compound; symmetry; case; method; remark; result
ZnScAlO4; R3m; at a pressure of 4 GPa; GGA-PBEsol; -; "lattice constant a 3.196 Å; lattice constant c 25.11 Å; density 4.517 g/cm³; mean distance to the nearest neighbour 1.912 Å; mean distance from the Zn site to its 4 nearest neighbours 1.956 Å"
GdNi9Sn4; I4/mcm; -; PBE+U; -; "lattice constant a 8.350 Å; lattice constant c 12.21 Å"
CoNi3GeSi3; Pm; under biaxial strain of +3% in the (010) plane; r²SCAN; -; "lattice constant a 5.313 Å; lattice constant b 3.133 Å; lattice constant c 5.890 Å; density 6.638 g/cm³; mean distance to the nearest neighbour 2.285 Å; shortest distance from Ge to its first shell of neighbours 2.344 Å"
MnFeNi2; C2/m; uniaxial strain ε = -1% along [100]; GGA-PBE; not the ground state; "lattice constant a 8.320 Å; lattice constant b 2.501 Å; lattice constant c 4.359 Å; density 8.468 g/cm³; mean distance to the nearest neighbour 2.500 Å; shortest distance from Mn to its first shell of neighbours 2.501 Å"